Simulation summary

| formula | space group | functional | result |
|---|---|---|---|
| trigonal Mn2Be6SnAs6 | P-31m, no. 162 | HSE06 | theoretical minimum direct band gap 0.60 eV |
| tetragonal Zn2Ge5N8 | P-42m, no. 111 | HSE06 | theoretical minimum direct band gap 2.86 eV; theoretical Eg (with SOC) 2.86 eV |
| tetragonal AuBS2 | I-42d, no. 122 | HSE06 | theoretical minimum direct band gap 2.71 eV |
| orthorhombic Y3InTe6 | Cmc2_1, no. 36 | HSE06 | theoretical minimum direct band gap 1.59 eV |